Computed values

## Ni(O₂)₂F₂ in Pca2₁, orthorhombic
r2SCAN+rVV10 results
electron DOS effective mass: 18 m_0
effective density of states at the conduction band edge at room temperature: 1.8e+21 per cm³
energy difference from the first conduction band to the next with the same spin: 0.00 eV
effective mass of holes: 44 m_0
effective hole mass for density of states calculations: 24 m_0
300 K effective density of valence-band states NV: 2.9e+21 per cm³

## NaHf₂N₃ in Cmcm, orthorhombic
r²SCAN results
electron DOS effective mass: 0.47 m_0
effective density of states at the conduction band edge at room temperature: 8.2e+18 per cm³
spacing of the two lowest CBs: 1.85 eV
effective mass of holes: 0.36 m_0
effective hole mass for density of states calculations: 0.99 m_0
300 K effective density of valence-band states NV: 2.5e+19 per cm³

## KNdTe₂ in R3̄m, rhombohedral
r2SCAN+rVV10 results
electron DOS effective mass: 1.3 m_0
effective density of states at the conduction band edge at room temperature: 3.7e+19 per cm³
spacing of the two lowest CBs: 1.99 eV
effective mass of holes: 0.54 m_0
effective hole mass for density of states calculations: 1.0 m_0
300 K effective density of valence-band states NV: 2.6e+19 per cm³

## Cs3NbF7 in Cm
r²SCAN results
electron DOS effective mass: 17 m_0
effective density of states at the conduction band edge at room temperature: 1.8e+21 per cm³
energy difference from the first conduction band to the next with the same spin: 0.92 eV
opposite-spin CB edge relative to the overall CB minimum: 0.56 eV
effective hole mass for density of states calculations: 15 m_0
300 K effective density of valence-band states NV: 1.5e+21 per cm³

## C₁₈H₁₈ClNO in P1̄, triclinic
r2SCAN+rVV10 results
electron DOS effective mass: 4.2 m_0
effective density of states at the conduction band edge at room temperature: 2.2e+20 per cm³
spacing of the two lowest CBs: 0.08 eV
effective mass of holes: 44 m_0
effective hole mass for density of states calculations: 11 m_0
300 K effective density of valence-band states NV: 8.6e+20 per cm³

## RbBiSiS4 in P21/c
r2SCAN+rVV10 results
electron DOS effective mass: 0.77 m_0
effective density of states at the conduction band edge at room temperature: 1.7e+19 per cm³
spacing of the two lowest CBs: 0.00 eV
effective mass of holes: 2.5 m_0
effective hole mass for density of states calculations: 5.2 m_0
300 K effective density of valence-band states NV: 3e+20 per cm³

## Mg5CdS6 in C2/m
r²SCAN results
electron DOS effective mass: 0.70 m_0
effective density of states at the conduction band edge at room temperature: 1.5e+19 per cm³
spacing of the two lowest CBs: 1.85 eV
effective mass of holes: 0.68 m_0
effective hole mass for density of states calculations: 0.89 m_0
300 K effective density of valence-band states NV: 2.1e+19 per cm³

## CuRuF₆ in P1̄, triclinic
r²SCAN results
electron DOS effective mass: 2.8 m_0
effective density of states at the conduction band edge at room temperature: 1.2e+20 per cm³
energy difference from the first conduction band to the next with the same spin: 0.37 eV
opposite-spin CB edge relative to the overall CB minimum: 1.75 eV
effective mass of holes: 3.3 m_0
effective hole mass for density of states calculations: 4.6 m_0

## KCaUBr₆ in P3̄1c, trigonal
r2SCAN+U results
electron DOS effective mass: 7.0 m_0
effective density of states at the conduction band edge at room temperature: 4.6e+20 per cm³
energy difference from the first conduction band to the next with the same spin: 0.00 eV
opposite-spin CB edge relative to the overall CB minimum: 0.53 eV
effective hole mass for density of states calculations: 32 m_0
300 K effective density of valence-band states NV: 4.5e+21 per cm³

## Ag₃RhF₆ in Fmmm, orthorhombic
r²SCAN results
electron DOS effective mass: 0.63 m_0
effective density of states at the conduction band edge at room temperature: 1.3e+19 per cm³
spacing of the two lowest CBs: 1.47 eV
effective mass of holes: 3.0 m_0
effective hole mass for density of states calculations: 3.6 m_0
300 K effective density of valence-band states NV: 1.7e+20 per cm³

## CsRbZnBr₄ in P2₁/m, monoclinic
r2SCAN+rVV10 results
electron DOS effective mass: 0.38 m_0
effective density of states at the conduction band edge at room temperature: 5.8e+18 per cm³
spacing of the two lowest CBs: 0.93 eV
effective mass of holes: 1.1 m_0
effective hole mass for density of states calculations: 2.6 m_0
300 K effective density of valence-band states NV: 1e+20 per cm³

## Ba₃CrTi₂O₉ in C2/m, monoclinic
r2SCAN+U results
electron DOS effective mass: 2.2 m_0
effective density of states at the conduction band edge at room temperature: 7.9e+19 per cm³
energy difference from the first conduction band to the next with the same spin: 1.31 eV
effective mass of holes: 5.0 m_0
effective hole mass for density of states calculations: 6.4 m_0
300 K effective density of valence-band states NV: 4e+20 per cm³

## ScInTeO₆ in P3̄1c, trigonal
r²SCAN results
electron DOS effective mass: 0.37 m_0
effective density of states at the conduction band edge at room temperature: 5.6e+18 per cm³
spacing of the two lowest CBs: 1.35 eV
effective mass of holes: 5.5 m_0
effective hole mass for density of states calculations: 17 m_0
300 K effective density of valence-band states NV: 1.8e+21 per cm³

## K₂Li₂NpO₄ in C2/m, monoclinic
r²SCAN results
electron DOS effective mass: 7.4 m_0
effective density of states at the conduction band edge at room temperature: 5e+20 per cm³
energy difference from the first conduction band to the next with the same spin: 0.10 eV
effective hole mass for density of states calculations: 19 m_0
300 K effective density of valence-band states NV: 2e+21 per cm³
energy separation to the next valence band of the same spin: 0.07 eV

## KGa(SeO4)2 in C2/m
r²SCAN results
electron DOS effective mass: 0.59 m_0
effective density of states at the conduction band edge at room temperature: 1.1e+19 per cm³
spacing of the two lowest CBs: 1.44 eV
effective mass of holes: 3.0 m_0
effective hole mass for density of states calculations: 3.9 m_0
300 K effective density of valence-band states NV: 1.9e+20 per cm³

## TlLuGeS3 in P21/m
r2SCAN+rVV10 results
electron DOS effective mass: 1.5 m_0
effective density of states at the conduction band edge at room temperature: 4.6e+19 per cm³
spacing of the two lowest CBs: 0.60 eV
effective mass of holes: 0.51 m_0
effective hole mass for density of states calculations: 0.86 m_0
300 K effective density of valence-band states NV: 2e+19 per cm³

## Cs₂MgPo₂ in Ibam, orthorhombic
r2SCAN+rVV10 results
electron DOS effective mass: 0.21 m_0
effective density of states at the conduction band edge at room temperature: 2.4e+18 per cm³
spacing of the two lowest CBs: 1.16 eV
effective mass of holes: 1.3 m_0
effective hole mass for density of states calculations: 1.3 m_0
300 K effective density of valence-band states NV: 3.7e+19 per cm³

## NaSrInBr₄ in Imma, orthorhombic
r2SCAN+rVV10 results
electron DOS effective mass: 1.3 m_0
effective density of states at the conduction band edge at room temperature: 3.7e+19 per cm³
spacing of the two lowest CBs: 0.26 eV
effective mass of holes: 1.2 m_0
effective hole mass for density of states calculations: 5.5 m_0
300 K effective density of valence-band states NV: 3.3e+20 per cm³

## Mg₂ScCr₃S₈ in R3̄m, rhombohedral
r²SCAN results
electron DOS effective mass: 3.6 m_0
effective density of states at the conduction band edge at room temperature: 1.7e+20 per cm³
energy difference from the first conduction band to the next with the same spin: 0.04 eV
effective mass of holes: 2.9 m_0
effective hole mass for density of states calculations: 7.6 m_0
300 K effective density of valence-band states NV: 5.3e+20 per cm³

## Pu₂Te₄O₁₁Cl₂ in P1̄, triclinic
r²SCAN results
electron DOS effective mass: 11 m_0
effective density of states at the conduction band edge at room temperature: 9.5e+20 per cm³
energy difference from the first conduction band to the next with the same spin: 0.00 eV
opposite-spin CB edge relative to the overall CB minimum: 0.97 eV
effective mass of holes: 6.6 m_0
effective hole mass for density of states calculations: 3.4 m_0

## RbAs₂Se₄ in P1̄, triclinic
r2SCAN+rVV10 results
electron DOS effective mass: 1.1 m_0
effective density of states at the conduction band edge at room temperature: 2.9e+19 per cm³
spacing of the two lowest CBs: 0.21 eV
effective mass of holes: 1.1 m_0
effective hole mass for density of states calculations: 1.9 m_0
300 K effective density of valence-band states NV: 6.3e+19 per cm³

## CoMnPa₂O₈ in I4̄, tetragonal
r2SCAN+U results
electron DOS effective mass: 4.4 m_0
effective density of states at the conduction band edge at room temperature: 2.4e+20 per cm³
energy difference from the first conduction band to the next with the same spin: 0.11 eV
opposite-spin CB edge relative to the overall CB minimum: 1.79 eV
effective mass of holes: 2.3 m_0
effective hole mass for density of states calculations: 2.0 m_0

## RbAgH₂ in I4̄2d, tetragonal
r²SCAN results
electron DOS effective mass: 1.3 m_0
effective density of states at the conduction band edge at room temperature: 3.5e+19 per cm³
spacing of the two lowest CBs: 0.45 eV
effective mass of holes: 0.73 m_0
effective hole mass for density of states calculations: 0.85 m_0
300 K effective density of valence-band states NV: 2e+19 per cm³

## C30H30CoF6N6O2 in P-1
r2SCAN+rVV10 results
electron DOS effective mass: 8.0 m_0
effective density of states at the conduction band edge at room temperature: 5.7e+20 per cm³
energy difference from the first conduction band to the next with the same spin: 0.54 eV
opposite-spin CB edge relative to the overall CB minimum: 0.53 eV
effective hole mass for density of states calculations: 13 m_0
300 K effective density of valence-band states NV: 1.1e+21 per cm³

## CsGe2VBr8 in P-3
r2SCAN+U+rVV10 results
electron DOS effective mass: 14 m_0
effective density of states at the conduction band edge at room temperature: 1.4e+21 per cm³
energy difference from the first conduction band to the next with the same spin: 1.23 eV
effective mass of holes: 3.4 m_0
effective hole mass for density of states calculations: 9.7 m_0
300 K effective density of valence-band states NV: 7.6e+20 per cm³

## Li₂FeV(PO₄)₂(OH)₂ in P1̄, triclinic
r2SCAN+U results
electron DOS effective mass: 14 m_0
effective density of states at the conduction band edge at room temperature: 1.4e+21 per cm³
energy difference from the first conduction band to the next with the same spin: 0.01 eV
effective mass of holes: 6.6 m_0
effective hole mass for density of states calculations: 7.5 m_0
300 K effective density of valence-band states NV: 5.1e+20 per cm³

## Nd2O2Te in I4/mmm
r²SCAN results
electron DOS effective mass: 7.0 m_0
effective density of states at the conduction band edge at room temperature: 4.6e+20 per cm³
spacing of the two lowest CBs: 1.17 eV
effective mass of holes: 0.52 m_0
effective hole mass for density of states calculations: 2.7 m_0
300 K effective density of valence-band states NV: 1.1e+20 per cm³

## Cs2CaAt2Cl2 in I4/mmm
r2SCAN+rVV10 results
electron DOS effective mass: 0.30 m_0
effective density of states at the conduction band edge at room temperature: 4.2e+18 per cm³
spacing of the two lowest CBs: 0.10 eV
effective mass of holes: 1.9 m_0
effective hole mass for density of states calculations: 3.3 m_0
300 K effective density of valence-band states NV: 1.5e+20 per cm³

## C₁₀H₁₈N₂O₂ in P1̄, triclinic
r2SCAN+rVV10 results
electron DOS effective mass: 9.9 m_0
effective density of states at the conduction band edge at room temperature: 7.8e+20 per cm³
spacing of the two lowest CBs: 0.01 eV
effective mass of holes: 20 m_0
effective hole mass for density of states calculations: 15 m_0
300 K effective density of valence-band states NV: 1.4e+21 per cm³

## RbSrI₂Br in P4/mmm, tetragonal
r2SCAN+rVV10 results
electron DOS effective mass: 0.38 m_0
effective density of states at the conduction band edge at room temperature: 5.9e+18 per cm³
spacing of the two lowest CBs: 0.58 eV
effective mass of holes: 1.4 m_0
effective hole mass for density of states calculations: 2.7 m_0
300 K effective density of valence-band states NV: 1.1e+20 per cm³

## C₁₂H₁₀N₄O₃ in P1̄, triclinic
r2SCAN+rVV10 results
electron DOS effective mass: 3.9 m_0
effective density of states at the conduction band edge at room temperature: 1.9e+20 per cm³
spacing of the two lowest CBs: 0.25 eV
effective mass of holes: 5.7 m_0
effective hole mass for density of states calculations: 7.5 m_0
300 K effective density of valence-band states NV: 5.1e+20 per cm³

## BaYCuTeSe₂ in Cmcm, orthorhombic
r2SCAN+rVV10 results
electron DOS effective mass: 0.75 m_0
effective density of states at the conduction band edge at room temperature: 1.6e+19 per cm³
spacing of the two lowest CBs: 0.42 eV
effective mass of holes: 0.53 m_0
effective hole mass for density of states calculations: 0.72 m_0
300 K effective density of valence-band states NV: 1.5e+19 per cm³